r²SCAN gives Mg migration by the interstitial mechanism in θ-Al2O3 in C2/m (path: the lowest for long-range travel along one line, charge +2) (remark: a rival form or path lies close; not checked against measurements) a lowest principal value of the elastic dipole difference, saddle point minus orientation-averaged ground state (positive = expansive) of -2.3 eV, an intermediate principal value of the saddle-point elastic dipole tensor relative to the orientation-averaged ground state (positive = expansive) of 2.1 eV and a largest principal value of the saddle-point elastic dipole tensor relative to the orientationally averaged ground-state dipole tensor (positive for lattice expansion) of 5.4 eV. HSE06 gives a vacancy of Si in zinc-blende SiGe in F-43m (an ordered alloy, in its lowest form at each charge) (remark: the spin is unsure; not checked against measurements) an ε(+1/0) − E_VBM at ΔV/V = -1.5% (hydrostatic) of 0.046 eV, an ε(+1/0) − E_VBM at ΔV/V = +1.5% (hydrostatic) of 0.223 eV, a defect level (+1/0) above Ev with +2% biaxial strain in the (001) plane, in the energetically preferred orientation of 0.006 eV and an ε(+1/0) − E_VBM for the lowest-energy orientation under [110] uniaxial stress at +1% strain of 0.126 eV.